DFT results

crystal & case & theory & remark & initial-state N 1s core-level binding energy shift relative to the pristine crystal for an atom 1.2 Å from the defect center [eV] & initial-state N 1s core-level binding energy shift relative to the pristine crystal for an atom 1.5 Å from the defect center [eV] & initial-state N 1s core-level binding energy shift relative to the pristine crystal for an atom 1.8 Å from the defect center [eV] & initial-state N 1s core-level binding energy shift relative to the pristine crystal for an atom 1.9 Å from the defect center [eV] & initial-state N 1s core-level binding energy shift relative to the pristine crystal for an atom 2.5 Å from the defect center [eV] & initial-state N 1s core-level binding energy shift relative to the pristine crystal for an atom 2.8 Å from the defect center [eV] \\
\hline
hexagonal boron nitride & C–N defect pair (C_B–N_B), -1 charge state, lattice parameters fixed at experimental values & r2SCAN & such values missed their lab check & -1.90 & -1.21 & -0.47 & 0.13 & -0.59 & 0.09 \\